Simulation summary

gaseous Ga(C5Me5)Me2, name: dimethyl(pentamethylcyclopentadienyl)gallium
functional: G0W0@ωB97X-D3(BJ)//ωB97X-D3(BJ)
remark: not checked against measurements
binding energy of occupied level 14, counted from the highest, with levels of like energy grouped: 19.7 eV
binding energy of occupied level 15, counted from the highest, with levels of like energy grouped: 21.5 eV
binding energy of occupied level 16, counted from the highest, with levels of like energy grouped: 22.5 eV
binding energy of occupied level 17, counted from the highest, with levels of like energy grouped: 22.8 eV
binding energy of occupied level 18, counted from the highest, with levels of like energy grouped: 24.2 eV
binding energy of occupied level 19, counted from the highest, with levels of like energy grouped: 24.2 eV

gaseous Sn(CH2Ph)Cl3, name: (benzyl)trichlorotin
functional: G0W0@ωB97X-D3(BJ)//ωB97X-D3(BJ)
remark: not checked against measurements
binding energy of occupied level 14, counted from the highest, with levels of like energy grouped: 17.4 eV
binding energy of occupied level 15, counted from the highest, with levels of like energy grouped: 19.5 eV
binding energy of occupied level 16, counted from the highest, with levels of like energy grouped: 20.1 eV
binding energy of occupied level 17, counted from the highest, with levels of like energy grouped: 22.3 eV
binding energy of occupied level 18, counted from the highest, with levels of like energy grouped: 23.8 eV
binding energy of occupied level 19, counted from the highest, with levels of like energy grouped: 24.7 eV

gaseous Ge(iPr)Cl3, name: trichloro(isopropyl)germane
functional: G0W0@ωB97X-D3(BJ)//ωB97X-D3(BJ)
remark: not checked against measurements
binding energy of occupied level 14, counted from the highest, with levels of like energy grouped: 20.3 eV
binding energy of occupied level 15, counted from the highest, with levels of like energy grouped: 23.0 eV
binding energy of occupied level 16, counted from the highest, with levels of like energy grouped: 24.9 eV
binding energy of occupied level 17, counted from the highest, with levels of like energy grouped: 25.4 eV
binding energy of occupied level 18, counted from the highest, with levels of like energy grouped: 26.3 eV

gaseous MgCl(OiPr), name: chloro(isopropoxo)magnesium
functional: G0W0@ωB97X-D3(BJ)//ωB97X-D3(BJ)
remark: not checked against measurements
binding energy of occupied level 14, counted from the highest, with levels of like energy grouped: 29.7 eV

gaseous PCl2(OEt), name: dichloro(ethoxy)phosphine
functional: G0W0@ωB97X-D3(BJ)//ωB97X-D3(BJ)
remark: not checked against measurements
binding energy of occupied level 14, counted from the highest, with levels of like energy grouped: 21.6 eV
binding energy of occupied level 15, counted from the highest, with levels of like energy grouped: 25.0 eV
binding energy of occupied level 16, counted from the highest, with levels of like energy grouped: 25.1 eV
binding energy of occupied level 17, counted from the highest, with levels of like energy grouped: 26.3 eV
binding energy of occupied level 18, counted from the highest, with levels of like energy grouped: 32.7 eV

gaseous GaMe2(NEt2), name: (diethylamido)dimethylgallium
functional: G0W0@ωB97X-D3(BJ)//ωB97X-D3(BJ)
remark: not checked against measurements
binding energy of occupied level 14, counted from the highest, with levels of like energy grouped: 20.5 eV
binding energy of occupied level 15, counted from the highest, with levels of like energy grouped: 21.7 eV
binding energy of occupied level 16, counted from the highest, with levels of like energy grouped: 21.9 eV
binding energy of occupied level 17, counted from the highest, with levels of like energy grouped: 22.6 eV
binding energy of occupied level 18, counted from the highest, with levels of like energy grouped: 24.1 eV
binding energy of occupied level 19, counted from the highest, with levels of like energy grouped: 25.2 eV

gaseous SbH2(OSiMe3), name: dihydrido(trimethylsiloxo)antimony
functional: G0W0@ωB97X-D3(BJ)//ωB97X-D3(BJ)
remark: not checked against measurements
binding energy of occupied level 14, counted from the highest, with levels of like energy grouped: 22.0 eV
binding energy of occupied level 15, counted from the highest, with levels of like energy grouped: 22.8 eV
binding energy of occupied level 16, counted from the highest, with levels of like energy grouped: 29.4 eV

gaseous ZnCl(OtBu), name: (tert-butoxo)chlorozinc
functional: G0W0@ωB97X-D3(BJ)//ωB97X-D3(BJ)
remark: not checked against measurements
binding energy of occupied level 14, counted from the highest, with levels of like energy grouped: 18.9 eV
binding energy of occupied level 15, counted from the highest, with levels of like energy grouped: 22.6 eV
binding energy of occupied level 16, counted from the highest, with levels of like energy grouped: 24.7 eV
binding energy of occupied level 17, counted from the highest, with levels of like energy grouped: 24.9 eV
binding energy of occupied level 18, counted from the highest, with levels of like energy grouped: 30.0 eV

gaseous SbH(iPr)2, name: hydridodiisopropylantimony
functional: G0W0@ωB97X-D3(BJ)//ωB97X-D3(BJ)
remark: not checked against measurements
binding energy of occupied level 14, counted from the highest, with levels of like energy grouped: 24.7 eV

gaseous GaH3(NHMe2), name: (dimethylamine)trihydridogallium
functional: G0W0@ωB97X-D3(BJ)//ωB97X-D3(BJ)
remark: not checked against measurements
binding energy of occupied level 14, counted from the highest, with levels of like energy grouped: 29.7 eV

gaseous CF3SF5, name: trifluoromethylsulfur pentafluoride
functional: G0W0@ωB97X-D3(BJ)//ωB97X-D3(BJ)
remark: not checked against measurements
binding energy of occupied level 14, counted from the highest, with levels of like energy grouped: 39.6 eV

gaseous ZnCl(StBu), name: (tert-butanethiolato)chlorozinc
functional: G0W0@ωB97X-D3(BJ)//ωB97X-D3(BJ)
remark: not checked against measurements
binding energy of occupied level 14, counted from the highest, with levels of like energy grouped: 18.4 eV
binding energy of occupied level 15, counted from the highest, with levels of like energy grouped: 21.7 eV
binding energy of occupied level 16, counted from the highest, with levels of like energy grouped: 22.8 eV
binding energy of occupied level 17, counted from the highest, with levels of like energy grouped: 24.4 eV
binding energy of occupied level 18, counted from the highest, with levels of like energy grouped: 26.2 eV